Simulation summary

| crystal | symmetry | functional | result |
|---|---|---|---|
| MgVO<sub>2</sub> | R-3m | DFT-r2SCAN | net magnetization after relaxing the spin orientations 0.00 T; net moment per magnetic atom from an unconstrained noncollinear calculation 0.00 μ_B |
| hexagonal FeScO<sub>3</sub> | - | r2SCAN+U | net magnetization after relaxing the spin orientations 0.00 T; net moment per magnetic atom from an unconstrained noncollinear calculation 0.00 μ_B |
| Fe<sub>4</sub>Mo<sub>3</sub>O<sub>14</sub> | P4<sub>2</sub>/mnm | r2SCAN+U | net magnetization after relaxing the spin orientations 0.24 T; energy gain of the most stable spin configuration, collinear or otherwise, over ferromagnetic alignment 174 meV per magnetic atom |
| Li<sub>8</sub>Mn<sub>3</sub>Si<sub>4</sub>O<sub>15</sub> | Cm | r2SCAN+U | net magnetization after relaxing the spin orientations 0.00 T; net moment per magnetic atom from an unconstrained noncollinear calculation 0.00 μ_B |
| Fe<sub>9</sub>(OH)<sub>27</sub>·5H<sub>2</sub>O | P1 | r2SCAN+U+rVV10 | net magnetization after relaxing the spin orientations 0.00 T; net moment per magnetic atom from an unconstrained noncollinear calculation 0.00 μ_B |
| BiCr<sub>2</sub>O<sub>5</sub> | P2<sub>1</sub>/c | DFT-r2SCAN | net magnetization after relaxing the spin orientations 0.00 T; net moment per magnetic atom from an unconstrained noncollinear calculation 0.00 μ_B |
| hexagonal MnInO<sub>3</sub> | P6<sub>3</sub>cm | r2SCAN+U | net magnetization after relaxing the spin orientations 0.00 T; net moment per magnetic atom from an unconstrained noncollinear calculation 0.00 μ_B |
| Na<sub>3</sub>Mn<sub>3</sub>Si<sub>2</sub>O<sub>10</sub> | Pm | r2SCAN+U | net magnetization after relaxing the spin orientations 0.00 T; net moment per magnetic atom from an unconstrained noncollinear calculation 0.00 μ_B |
| K<sub>4</sub>LiBi<sub>11</sub>Fe<sub>12</sub>O<sub>38</sub> | F-43m | r2SCAN+rVV10 | net magnetization after relaxing the spin orientations 0.00 T; energy gain of the most stable spin configuration, collinear or otherwise, over ferromagnetic alignment 232 meV per magnetic atom |
| Li<sub>4</sub>Mn<sub>8</sub>Fe<sub>3</sub>GaO<sub>16</sub> | P-4m2 | r2SCAN+U | net magnetization after relaxing the spin orientations 0.22 T; net moment per magnetic atom from an unconstrained noncollinear calculation 0.66 μ_B |
| Mn<sub>3</sub>ReN<sub>4</sub> | P-43m | DFT-r2SCAN | net magnetization after relaxing the spin orientations 0.00 T |
| KBa<sub>2</sub>Nb<sub>2</sub>MoO<sub>9</sub> | P-3m1 | DFT-r2SCAN | net magnetization after relaxing the spin orientations 0.00 T; net moment per magnetic atom from an unconstrained noncollinear calculation 0.00 μ_B |
| CaCu<sub>3</sub>SnTc<sub>3</sub>O<sub>12</sub> | R-3 | r2SCAN+U | net magnetization after relaxing the spin orientations 0.10 T; net moment per magnetic atom from an unconstrained noncollinear calculation 0.31 μ_B |
| Na<sub>3</sub>FeSc<sub>2</sub>Ir<sub>2</sub>O<sub>9</sub> | P-6m2 | DFT-r2SCAN | net magnetization after relaxing the spin orientations 0.00 T; net moment per magnetic atom from an unconstrained noncollinear calculation 0.00 μ_B |
| CaMn<sub>3</sub>O<sub>4</sub> | Pmn2<sub>1</sub> | DFT-r2SCAN | net magnetization after relaxing the spin orientations 0.04 T; net moment per magnetic atom from an unconstrained noncollinear calculation 0.12 μ_B |
| NaCu<sub>2</sub>MnTc<sub>4</sub>O<sub>12</sub> | Immm | r2SCAN+U+rVV10 | net magnetization after relaxing the spin orientations 0.20 T; net moment per magnetic atom from an unconstrained noncollinear calculation 0.51 μ_B |